Computed values

α-quartz SiO2 (P3221), Zr on Si's site next to Zr on Si's site, charge +1, spin 1/2, about C1 symmetry, nucleus: Zr with 4 O at 1.91 to 2.10 Å, part of the defect, 2.1 Å from the atom with the most spin by PBEsol on HSE06 geometries (remark: the isotropic part is numerically unsure by about 3 MHz; the isotropic part lacks core polarization) => ⁹¹Zr Fermi contact term A_iso 13.0 MHz
alpha-Al2O3 (No. 167), La_Al center, lowest-energy structure taken separately for each charge by HSEsol (remark: the supercell may bias an open shell's anisotropy; not checked against measurements) => strain derivative of the defect formation energy, dE_f/dε, for biaxial tension in the (001) plane, q = +2, EF at the VBM -376 meV/%, strain derivative of the defect formation energy for uniaxial stress along [100] (tensile strain positive), charge state +2, EF at the VBM, minimum over defect orientations -153 meV/%, maximum strain derivative of the defect formation energy over orientations, uniaxial tension along [100], charge state +2, Fermi level at the VBM -98 meV/%
the reaction SiH3N(CH3)2* → N(CH3)2* + SiH3* on Mo/Si-terminated tetragonal MoSi2(110) by harmonic transition-state theory on rev-vdW-DF2 (remark: this method missed its lab check on barriers) => 200 °C forward rate constant, log10(k/s⁻¹) 4.9, 300 °C forward rate constant, log10(k/s⁻¹) 6.2, 400 °C forward rate constant, log10(k/s⁻¹) 7.2, log10 of the site-normalized backward rate constant in s⁻¹ at unit coverages, 300 °C 6.6, common logarithm of the reaction probability per molecule striking the surface from the gas at 300 °C 0.0
O(2×1)/Mo(110) with threefold-hollow adsorption at θ_O = 0.5, F atom (in C5HF6O2; bonded to C; one of 6 alike) of reacted hexafluoroacetylacetone (enol) (split into C5HF6O2 (on Mo) and H (on O)), θ = 0.89 nm⁻² by r2SCAN ΔSCF on r2SCAN+rVV10 geometries (remark: not checked against measurements; other products may be lower) => core-level F 1s binding-energy shift (relative to F bonded to C in gaseous Hhfac, a mean over 6 such atoms, after adding the adsorbate-free surface's work function) -2.45 eV, initial-state part of the F 1s shift (relative to F bonded to C in gaseous Hhfac, a mean over 6 such atoms, after adding the adsorbate-free surface's work function) -0.14 eV, final-state (screening) part of the F 1s shift (relative to F bonded to C in gaseous Hhfac, a mean over 6 such atoms, after adding the adsorbate-free surface's work function) -2.31 eV
post-reaction complex of the gas-phase protolysis RuHCl(CO)3 + H2 → RuH2(CO)3 + HCl, singlet spin state by r2SCAN-D4//ωB97X-D3(BJ) (remark: not checked against measurements) => ΔH(298 K) relative to separated reactants 34.0 kJ/mol
Sn at the Σ7 (321)[-111] symmetric tilt grain boundary in fcc Ir, one solute atom per 0.83 nm² by DFT (PBEsol) (remark: only its sign in r2SCAN was checked against measurements) => Rice-Wang ΔW_sep per solute, most favorable free-surface site on either side of the fracture (< 0 embrittling) -2.54 eV
reaction Al(EtCp)I* → Al(EtCp)* + I* on Al-terminated Ni2Al3(10-11) by rev-vdW-DF2 (remark: this method puts whole depositions too far uphill) => surface reaction energy ΔE, each adsorbate in its own cell -0.28 eV
AlSb (F-43m) with Sn on 1.56% of the Al sites (2.7×10²⁰ cm⁻³), periodic array of neutral dopants, at the undoped r2SCAN+rVV10 lattice, no spin-orbit coupling by TASK on r2SCAN geometries (remark: not checked against measurements) => doping-induced shift of the lowest level of the split conduction band edge (minority spin) -0.267 eV, minority-spin CB edge spectral weight in the lowest split component 11 %, ΔE on doping, 2nd-lowest split CBM level (minority spin) 0.014 eV, spectral weight of the second-lowest-energy component of the split conduction band minimum in the minority-spin channel 87 %
amorphous mixed oxide of indium, gallium and zinc in the atomic proportions 5:1:6, O atom (bonded to 3 In and 1 Zn; 3.13 Å from the defect) at an O vacancy holding two H (charge +2; as one H on metal and a hydroxyl; the missing O was bonded to 2 In and 1 Ga; nearest metals Ga at 1.8 Å, In at 2.3 Å, In at 2.4 Å, Zn at 3.4 Å and Zn at 3.7 Å) by HSE06 on r2SCAN geometries (remark: such values missed their lab check; a learned potential made the glass) => oxygen-17 quadrupolar coupling C_Q -3.00 MHz
the transition state in the aqueous oxidation of the Si-Si bond of Si(BH3⁻)(SiH3)(OH)-SiH3 (a cluster model of silicon with boron) by peracetic acid, 3 further explicit waters, etchant at 1 mol/L, one-step oxidation; at this point: 2 Si-O bonds form, Si-Si breaks, O-O breaks and 2 H transfers by ωB97M-V/SMD//B3LYP-D4 => WBI of the Si–Si bond to the leaving group 0.81, IAO-derived charge of the silicon center 0.54 e, partial charge on the leaving silicon from intrinsic atomic orbital analysis 0.56 e, forming-bond Si–O Wiberg index 0.10
Sb2Te3, recoiling Te atom, tetradymite structure, PKA bonded to 6 Sb, 140-atom supercell at 0 K, r2SCAN+rVV10 lattice constants, recoil direction [0.07 -1 0.93 0.13], 47° off the nearest bond direction, impact parameter 1.9 Å to the Te atom 4.0 Å ahead, single trajectory at a PKA energy of 13.1 eV by r2SCAN meta-GGA (remark: not checked against measurements) => maximum potential energy along the trajectory relative to the perfect crystal 9.63 eV
w-AlN, O_N-O_N associate, charge -1, spin 1/2, about C1 symmetry, nucleus: Al with 3 N at 1.94 to 1.98 Å and 1 Al at 2.54 Å, 3.0 Å from the atom with the most spin by HSE06 hybrid DFT (remark: this charge is never the stable one) => ²⁷Al nuclear quadrupole coupling constant (NQCC) -9.33 MHz, EFG asymmetry parameter η 0.38, integrated spin magnetization in the atom's Voronoi volume 0.162 electrons, PAW-sphere s spin population of the atom -0.007 electrons, net p-electron spin within the atom's projector augmented-wave sphere 0.021 electrons, Nd↑ − Nd↓ in the atom's PAW sphere 0.022 electrons
decomposition of Si3H8* to SiH3SiH2* + SiH3* on C54-structured TiSi2(111) with Si termination and a precoverage of 15.4 F/nm², surface cell area 1.36 nm² by RPBE//rev-vdW-DF2 (remark: the layer has a lower arrangement that the search missed; the surface itself rearranges; counts from the reactant's rearranged layer; the top may be too high, as its layer is in a higher form than the reactant's; may include a further rebuilding of the surface; only an estimate, as no saddle converged) => transition-state energy referenced to the vapour-phase reactant 4.05 eV
Si cluster model SiH(SiH3)2-H undergoing Si-H oxidation by aqueous HO2⁻, 2 more waters included explicitly, 1 mol dm⁻³ etchant, oxidation proceeds stepwise by ωB97M-V/C-PCM//B3LYP-D4 (remark: this method missed its lab check; the change with temperature is unreliable; probably too high, as this functional overestimates saddles with a long O-O bond) => log10 of the Eyring rate constant per bond (s⁻¹) at 80 °C and 1 M etchant 0.0
hexagonal wurtzite Al0.67Sc0.33N(0001) slab between the Ti-terminated (111) surfaces of two TiN electrodes shorted together, 8 cation planes thick, ordered alloy with zigzag chains of the rarer cation, rock-salt TiN strained to fit the film, abrupt single-domain model, polarized from bottom to top, with one added H atom in the layer of cation plane 3 from the bottom, one per 55 Å², neutral cell, planes counted from the interface that the polarization points away from by r2SCAN+rVV10 (remark: not checked against measurements; the electrode is strained by up to 5.6%) => PDOS of cation plane 7 at the Fermi level 0.0054 per eV per cation, PDOS of cation plane 8 at the Fermi level 0.018 per eV per cation
self-trapped holes (a peroxide at charge +2) in amorphous In-Ga oxide (In:Ga = 1:5), on atoms within a few Å of an O site at the top of the valence band, originally bonded to Ga at 1.77 Å, Ga at 1.78 Å, Fermi level at the conduction band minimum, against the perfect film by HSE06 hybrid DFT (remark: a learned potential made the glass; not checked against measurements, and a related check on crystals missed; a single hole may be bound too weakly; one site in one model) => E_form, charge state +1 2.28 eV
the first intermediate in the aqueous cleavage of the Si-Si bond of SiF2-Si on an edge of a ten-atom cage cut from silicon and capped with H, as on a (100) face (a cluster model of silicon) by NH2O⁻, 3 further explicit waters, etchant at 1 mol/L, associative path; at this point: adduct by B3LYP-D4/C-PCM => Si–Si(leaving group) distance 2.362 angstrom, internuclear separation R(Si–O) of the new bond 1.724 angstrom, angle of the new bond relative to the bond to the leaving group 123 degrees
an O vacancy holding one H in amorphous In-Sn oxide (In:Sn = 5:1) by HSE06 (relaxed in HSE06) (remark: a learned potential made the glass; not checked against measurements; leaves out levels buried in the valence band; some of its traps are shallow in r2SCAN, and may ionise in a larger cell) => std. dev. over sites of the occupied defect KS level, charge -1 0.23 eV
F-covered Ru(10-10) at a coverage of 6.5 F atoms/nm², starting from the clean surface, removal of one surface atom as Ru(g), 0.92 nm² surface cell by r2SCAN+rVV10 (remark: not checked against measurements; an upper bound; its electronic state is in doubt; r2SCAN+rVV10's magnetism here may be an artefact) => energy required for removal at the least strongly held site found, any ligands being taken from the surface 7.54 eV
bond scission in adsorbed CH3C(CH3)N yielding CH3C(CH2)N* + H* on the Ni/Si termination of NiSi(010) (Miller indices for b < a < c) by harmonic transition-state theory on r2SCAN+rVV10//rev-vdW-DF2 (remark: the same calculation in rev-vdW-DF2 missed its lab check on barriers) => 200 °C forward rate constant, log10(k/s⁻¹) 5.1, 300 °C forward rate constant, log10(k/s⁻¹) 6.2, 400 °C forward rate constant, log10(k/s⁻¹) 7.1, log10 of the site-normalized backward rate constant in s⁻¹ at unit coverages, 300 °C 4.2
reaction HfH(cyclo[CCHCHCHCH])* → Hf(cyclo[CCHCHCHCH])* + H* on Hf/N-terminated HfN(100) by r2SCAN+rVV10//rev-vdW-DF2 (remark: the same calculation in rev-vdW-DF2 missed its lab check) => ETS − EIS, with the adsorbed reactant as initial state 1.39 eV
an extra Mo atom in amorphous Sc2O3, charge +3, Fermi level at mid-gap, mean over cells' lowest sites by PBEsol on r2SCAN geometries (remark: not checked against measurements; a learned potential made the glass) => E_sol vs. bulk Mo 0.04 eV, solution energy relative to a free Mo atom -7.08 eV
4H-SiC (P63mc), Al on C's site, on the quasi-cubic site of C, net spin 2 μB at charge +3 and 1 μB at charge +2 by DD-r2SCAN (remark: the spin is unsure; the same atoms are lower as another defect; such values missed their lab check) => emission linewidth at 0 K for electron capture by the +3 charge state 0.40 eV
bare NiAl(110), ordered monolayer of the carboxylic acid C5H10O2 (R-COOH → RCOO* + ½ H2, R = butyl), 4.33 molecules per nm², 1 per cell by optB88-vdW on rev-vdW-DF2 geometries (remark: not checked against measurements) => average reaction energy per adsorbate (uncoated surface and gas as reference, negative = favourable) -2.07 eV
amorphous Zr2Al2O7, one N2 molecule, at one cell's bottleneck, in a ring of 3 Al, 2 Zr and 5 O atoms, centred 1.27 Å from the nearest atom of the undisturbed glass, closest contact N to O 2.07 Å by PBE0-D3(BJ) on r2SCAN+rVV10 geometries (remark: not checked against measurements; a learned potential made the glass; bonds of the glass change; for the intact gas, which may also react with the glass; the gas is partly an ion, which semilocal DFT favours; one of the path's saddles is unconfirmed, so the barrier may be too low; a lower path may be missing) => permeation activation energy EP (maximum along the most favorable pathway through the glass, measured from the free gas) 5.11 eV, percolation barrier for diffusion through the glass, measured from the deepest site 2.32 eV
gallium zinc oxide (amorphous, 5 Ga per 1 Zn), O atom (neighbours Ga at 1.86 Å (which has 4 O), Ga at 1.89 Å (3 O), Ga at 2.15 Å (5 O); 3.18 Å from the defect) at an O vacancy holding one H (charge -1; as H on metal; the missing O was bonded to 3 Ga and 1 Zn; nearest metals Ga at 1.6 Å, Ga at 1.7 Å, Ga at 2.3 Å, Zn at 2.6 Å and Ga at 3.4 Å) by HSE06 ΔSCF on r2SCAN geometries (remark: not checked against measurements; a learned potential made the glass; metals trap two of the electrons; without the cell's charged background, about 0.2 eV higher per unit of positive charge) => O 1s XPS binding energy shift vs. the mean over O atoms in the defect-free film -0.92 eV
shorted metal-ferroelectric-metal structure of Pca2_1 Hf0.5Zr0.5O2(001) with Ti-terminated TiB2(0001) as top and bottom electrodes, 8 cation planes thick, ordered alloy, AlB2-type TiB2 strained to fit the film, abrupt single-domain model, polarization counted from cubic fluorite, polarized from bottom to top, with one O moved from the film's outermost layer into the electrode at the top interface, one per 79 Å², neutral cell by RPBE on r2SCAN+rVV10 geometries (remark: the same calculation in r2SCAN+rVV10 missed its lab check; includes a change in the film far from the defect) => O transfer energy from the film into the electrode 6.40 eV
additional F atom in a-Hf41Si11N48, averaged over supercells, rate-determining saddle of the easiest path percolating through the periodic cell by r2SCAN meta-GGA (remark: a learned potential made the glass) => minimum F–host separation 1.98 angstrom, number of host atoms coordinating F 3.3
ZrAl3 (No. 139), free-standing 2 nm thick (101) film, D0_23, 41 layers, both faces aluminum-terminated, cutting plane 0.49 Å above the next aluminum layer by r2SCAN meta-GGA (remark: not checked against measurements) => excess energy with respect to bulk at 0 K with metallic aluminum as the reference for surplus atoms 0.206 eV/atom, nominal-area surface energy γ (0 K, excess atoms at the chemical potential of bulk Al metal) 1.91 J m-2
2H-MoS2 (P63/mmc) substitutionally doped with chlorine to 3.7×10²⁰ cm⁻³ (1% of the sulfur sites), bulk layered material, dopants in the neutral charge state, periodically repeated, pristine-host r2SCAN+rVV10 cell, Cs (m) point symmetry at the dopant site, without SOC by LAK on r2SCAN+rVV10 geometries (remark: not checked against measurements; another form is close in energy, and other methods may prefer it) => K electron valley energy relative to the conduction band bottom in the undoped host 0.038 eV, doping-induced change in the K conduction-valley energy relative to the CBM 0.003 eV
H/Si(100)-(2×1) at 1 ML coverage (one H on each dimerized Si), band of the symmetric C-H stretch of CH2 bonded to C and N (3 modes per cell) at the reacting site after the step Si-H* + Hf(NEt2)4 → Si-Hf(NEt2)3* + HNEt2, cell area 1.2 nm² by rev-vdW-DF2 (remark: the product may have lower forms) => harmonic band position averaged over modes with intensities as weights 2847 1/cm
subsurface interstitial Cl under the Si-terminated IrSi(011) surface, axes b < a < c, 1.3 Cl atoms/nm², most stable site up to 2.15 Å deep by rev-vdW-DF2 (remark: a host atom moved far off its site; metastable, as a structure with a displaced host atom lies over 1 eV lower) => vertical position of Cl above the clean surface's outermost atoms -1.68 angstrom, nearest-neighbor Cl–Si distance 2.21 angstrom, nearest-neighbor Cl–Ir distance 2.32 angstrom, q_Bader(Cl) -0.56 e